| compound | case | method | remark | net spin on all the Pt atoms [electrons] | net spin on all the Si atoms [electrons] | net spin on all the Sn atoms [electrons] |
|---|---|---|---|---|---|---|
| diamond cubic silicon | tin-platinum pair (Sn_Si–Pt_Si), charge -1, spin 1/2, about C1 symmetry | PBEsol on HSE06 geometries | not a gapped ground state in this method; sensitive to the k-mesh | 0.09 | 0.90 | 0.01 |